NaInH4 (Cmcm)
functional: hybrid DFT (HSE06)
electron effective mass: 0.62 m_0

AgCuSe6Sr2Y2 (No. 38)
functional: DFT-PBEsol
electron effective mass: 0.71 m_0

Pb4Sn2SeSTe4 (Cm)
functional: DFT-PBEsol
remark: doubtful: the gap is so narrow that the bands may be inverted
electron effective mass: 0.10 m_0

Be2STe3Zn2 (No. 6)
functional: OFR2
electron effective mass: 0.21 m_0

GeMg6O8 (No. 225)
functional: DFT (r2SCAN)
electron effective mass: 0.37 m_0

Mg5SSe4 (No. 160)
functional: r2SCAN-L
electron effective mass: 0.23 m_0

Ba2CaMg6Sb6 (P-31m)
functional: DFT (r2SCAN)
electron effective mass: 0.33 m_0

GeN4Sc2Zn (No. 82)
functional: mBJ
electron effective mass: 1.36 m_0

In3N6Sc2Y (No. 12)
functional: DFT (LDA)
remark: doubtful
electron effective mass: 0.62 m_0

As2Ga4PSb (No. 121)
functional: DFT (r2SCAN)
electron effective mass: 0.06 m_0

YTaO4 (C2/m)
functional: r2SCAN+D3(BJ)-ATM
electron effective mass: 1.09 m_0

Al5As5GaP (No. 156)
functional: vdW-DF2
electron effective mass: 0.12 m_0

Ge7S5SeTe (No. 160)
functional: hybrid DFT (HSE06)
electron effective mass: 0.27 m_0

ZnInAsTe (R3m)
functional: DFT-PBEsol
remark: doubtful: the gap is so narrow that the bands may be inverted
electron effective mass: 0.03 m_0

HfLa2MgO6 (No. 146)
functional: DFT-PBEsol
electron effective mass: 2.48 m_0

Sr2As2O2Te2Se (C2/m)
functional: DFT-PBEsol
remark: doubtful
electron effective mass: 0.21 m_0

In3P2Sb (I-4m2)
functional: DFT (r2SCAN)
electron effective mass: 0.03 m_0

Pb4S2SeTe (No. 119)
functional: MS-B86bl
remark: doubtful: the gap is so narrow that the bands may be inverted
electron effective mass: 0.16 m_0

TaRhPb (F-43m)
functional: DFT-PBEsol
electron effective mass: 0.27 m_0

Ge2O8SiSn (No. 71)
functional: DFT (r2SCAN)
electron effective mass: 0.28 m_0

CdHgZn2TeSe3 (Cm)
functional: TASK
electron effective mass: 0.12 m_0

PbGaAlSe4 (P4/nbm)
functional: DFT-PBEsol
electron effective mass: 0.14 m_0

CsH4Pt2Rb3 (No. 38)
functional: DFT-PBEsol
electron effective mass: 0.35 m_0

Li2NaO4Ta (No. 12)
functional: DFT-PBEsol
electron effective mass: 1.03 m_0